Simulation summary

- N3Ti3Zr (R3m, no. 160): DFT-r2SCAN density 5.69 g/cm³, energy above competing phases 59 meV/atom, states at Fermi level 0.47 per eV per atom
- Al2AsGeK (P2/m, no. 10): r2SCAN+rVV10 computed band gap 0.58 eV
- N3ScTi3 (Cm, no. 8), spin-orbit: if heavy: anisotropic Eliashberg theory in r2SCAN superconducting temperature by anisotropic Eliashberg theory in r2SCAN, with any correction for spin-orbit coupling 0.3 K
- DyMg6Yb (P4/mmm, no. 123): r2SCAN, Reuss's bound at 300 K Reuss bulk modulus at 300 K by r2SCAN 36.6 GPa
- Zn(OH)2·H2O (P31c, no. 159): DFT-r2SCAN volume 11.0 Å³ per atom
- AlPS3Zn3 (R3m, no. 160): DFT-r2SCAN density 3.67 g/cm³, cohesive energy 3.43 eV/atom
- CaCuNbO6Ti (R3, no. 146): DFT-HSE06 static dielectric constant 42.9
- CaCo2NiO6 (Cm, no. 8), temperature: 300: DFT-HSE06 lattice thermal conductivity along c at 300 K by the Boltzmann equation in HSE06 14.57 W/(m K)